compound	symmetry	theory	result
C5H4IN2O2Rh	P2_1/c	r2SCAN+rVV10	energy above hull (E_hull) 244 meV per atom; E_coh 4.95 eV per atom; mass density 2.73 g/cm^3; formation enthalpy with spin-orbit coupling -0.249 eV per atom
SrPdAu4	F-43m	r²SCAN	mean atomic volume 20.1 Å³/atom
YNiAuSi2	I-4m2	r²SCAN	elastic tensor component C11 214 GPa; elastic tensor component C12 75.3 GPa; elastic tensor component C13 108 GPa; elastic tensor component C33 243 GPa; elastic tensor component C44 74.6 GPa; elastic tensor component C66 47.5 GPa
niobium oxynitride	Fdd2	r²SCAN	mean Bader charge on niobium atoms 2.67 e; mean Bader charge on oxygen atoms -1.20 e; mean Bader charge on nitrogen atoms -1.47 e
Y2Pd5Au5	C2/m	r²SCAN	abs. cross section per particle volume (small sphere in water, 400–700 nm) 16 μm²/μm³; abs. cross section per particle volume (small sphere in water, 700–1350 nm) 5.8 μm²/μm³
NiPtCuIn	F-43m	r²SCAN	interband imaginary permittivity ε″ at 0.5 eV 18; interband imaginary permittivity ε″ at 0.75 eV 14; interband imaginary permittivity ε″ at 1 eV 16; interband imaginary permittivity ε″ at 1.25 eV 13; interband imaginary permittivity ε″ at 1.5 eV 13; interband imaginary permittivity ε″ at 2 eV 14
Sc3Co2In4	P-6	r²SCAN	minimum Co–In interatomic distance 2.63 Å; minimum Sc–Co interatomic distance 2.69 Å; In–In nearest-neighbor distance 2.87 Å
Ca4PdPt	C2/c	r²SCAN	minimum Ca–Pd interatomic distance 2.90 Å; minimum Ca–Pt interatomic distance 2.96 Å
Rh3PdAl4	P4/mmm	r²SCAN	mean Bader charge on rhodium atoms -2.15 e; mean Bader charge on palladium atoms -1.65 e; mean Bader charge on aluminum atoms 2.02 e
CaYMg6	Amm2	r²SCAN	bulk modulus B 37 GPa
CaZn3Al	I4mm	r²SCAN	bulk modulus B 62 GPa
Lu6FeSb2	P-62m	r²SCAN	L* value 71; a* coordinate in CIELAB color space 2; yellowness (b*) 1; chroma (C*_ab) 2
NiAl2S4	R-3m	r2SCAN+rVV10	in-plane (ab) electron effective mass 1.6 m_0; m_e* along c 23 m_0
CrTeI	Pmmn	r2SCAN+rVV10	mean Bader charge on chromium atoms 1.08 e; mean Bader charge on tellurium atoms -0.60 e; mean Bader charge on iodine atoms -0.47 e
FeCo3Al4	P4/mmm	r²SCAN	ħω_p 3.30 eV; Fermi velocity v_F (rms) 4.67 ×10⁵ m/s; bulk resistivity × electron mean free path 22.7 ×10⁻¹⁶ Ω m²; minimum unscreened plasma frequency 3.24 eV; maximum plasma frequency 3.43 eV; ρ_0λ along the best axis 22.5 ×10⁻¹⁶ Ω m²
TlC4O2F2	P-1	HSE06	calculated lowest direct bandgap 4.15 eV; bandgap calculated with spin–orbit coupling (SOC) 3.97 eV; calculated direct band gap with SOC 4.08 eV
Ca3Ir2Ge3	Cmcm	r²SCAN	formation energy from the elements -0.73 eV per atom
Mg2Rh	Pnma	r²SCAN	mean atomic volume 16.4 Å³/atom
Na3CoSc3O8	R-3m	r2SCAN+U	largest spin magnetic moment in an atom-centered sphere 1.15 Bohr magnetons
HfZr5Rh6	C2/m	r²SCAN	elastic tensor component C44 80.2 GPa; elastic tensor component C55 45.7 GPa; elastic tensor component C66 85.3 GPa; elastic tensor component C15 11.0 GPa; elastic tensor component C25 -3.5 GPa; elastic tensor component C35 -6.5 GPa
TaFeNiRh	Pmmm	r²SCAN	EFG V_zz (Ni) -1.44 ×10²¹ V/m²; Ni-site field-gradient asymmetry parameter 0.26; absolute value of the nuclear quadrupole coupling constant of nickel 5.66 MHz; highest NQR transition frequency for Ni 2.86 MHz; EFG V_zz (Rh) -4.34 ×10²¹ V/m²; Rh-site field-gradient asymmetry parameter 0.72
Ba2Pd3AuBi4	P-4m2	r2SCAN+rVV10	L* value 72; a* coordinate in CIELAB color space 2; yellowness (b*) 4; chroma (C*_ab) 5
LiMn2O2(PO4)2	P1	HSE06	size of the largest magnetic moment inside any manganese atomic sphere 2.54 Bohr magnetons; size of the largest magnetic moment inside any oxygen atomic sphere 0.76 Bohr magnetons
ZrNiIn	P-62m	r²SCAN	bulk modulus B 136 GPa